Simulation summary

AgCuAl4 (space group P3m1) | PBEsol | elastic stiffness constant C44: 51.40 GPa | directionally averaged bare plasma frequency: 8.033 eV | basal-plane Drude plasma energy ħω_p: 7.918 eV | c-axis Drude plasma frequency: 8.257 eV | bulk resistivity × MFP, directional mean: 9.035 10⁻¹⁶ Ω m² | resistivity–mean free path product in the basal plane: 9.028 10⁻¹⁶ Ω m²
Al₄B₂As₃Sb₃ (space group No. 156) | PET-OMat-S (machine-learned potential) | elastic stiffness constant C44: 27.68 GPa | ν_VRH: 0.306 | Vickers hardness (empirical model): 4.105 GPa | polycrystalline longitudinal sound velocity: 4.794 km/s | transverse sound velocity vt of the polycrystalline aggregate: 2.534 km/s | Debye characteristic temperature from elastic data: 294.3 K
InPt₂Sc (space group No. 123) | PET-OMAD-S (machine-learned potential) | elastic stiffness constant C44: 51.84 GPa | ν_VRH: 0.362
AlZn₂CuTe₄ (space group No. 121) | PET-OMat-S (machine-learned potential) | elastic stiffness constant C44: 30.73 GPa | ν_VRH: 0.295 | polycrystalline longitudinal sound velocity: 3.806 km/s | transverse sound velocity vt of the polycrystalline aggregate: 2.051 km/s | Debye characteristic temperature from elastic data: 222.5 K
Ga₅In₃Sb₈ (space group No. 156) | PET-OMat-S (machine-learned potential) | elastic stiffness constant C44: 18.78 GPa | ν_VRH: 0.269 | Vickers hardness (empirical model): 3.259 GPa | polycrystalline longitudinal sound velocity: 3.583 km/s | transverse sound velocity vt of the polycrystalline aggregate: 2.014 km/s | Debye characteristic temperature from elastic data: 209.0 K
TiTa₂V₃C₆ (space group No. 99) | SevenNet-0 (machine-learned potential) | elastic stiffness constant C44: 60.61 GPa | ν_VRH: 0.367 | polycrystalline longitudinal sound velocity: 6.986 km/s | transverse sound velocity vt of the polycrystalline aggregate: 3.203 km/s | Debye characteristic temperature from elastic data: 498.5 K
BeNaAs (space group No. 129) | PET-OMat-S+D3(BJ) (machine-learned potential) | elastic stiffness constant C44: 31.30 GPa | ν_VRH: 0.224 | polycrystalline longitudinal sound velocity: 5.203 km/s | transverse sound velocity vt of the polycrystalline aggregate: 3.104 km/s | Debye characteristic temperature from elastic data: 401.9 K
HfZrCu2 (space group P4mm) | PET-OMAD-S (machine-learned potential) | elastic stiffness constant C44: 67.29 GPa | ν_VRH: 0.319 | polycrystalline longitudinal sound velocity: 4.326 km/s | transverse sound velocity vt of the polycrystalline aggregate: 2.232 km/s | Debye characteristic temperature from elastic data: 291.7 K